DFT-HSE06 predicts that Cu3VSTe3 [R3m] (remark: doubtful) has an electron band mass of 1.06 m₀.

HSE06+D3(BJ) predicts that a sheet of W2S3Te [C2/m] (3 layers) has an electron band mass of 0.51 m₀.

r2SCAN+SOC predicts that MgAl2GeN4 [I-42m] has an electron band mass of 0.33 m₀.

DFT-r2SCAN predicts that ordered Mg0.5Hg0.5SiP2 [I-4] has an electron band mass of 0.27 m₀.

DFT-HSE06 gives ordered Sn0.5Si0.5O2 [P63mc] an electron band mass of 0.50 m₀.

DFT (LDA) predicts that an ultrathin sheet of H3CdSI3 [P1] (4L) has an electron band mass of 0.39 m₀.

DFT-r2SCAN gives Sr2SnO4 [Cmce] an electron band mass of 0.39 m₀.

DFT (LDA) gives K2SCl4Br2 [I4/m] an electron band mass of 0.57 m₀.

DFT-PBEsol predicts that Ca3MgO8 [R-3] (remark: doubtful) has an electron band mass of 3.05 m₀.

DFT-r2SCAN predicts that VSe2H [R3m] has an electron band mass of 0.85 m₀.

DFT-r2SCAN gives LuOH [R-3m] an electron band mass of 0.72 m₀.

DFT-r2SCAN gives Ru4SbAs3S4 [P1] (remark: doubtful) an electron band mass of 1.72 m₀.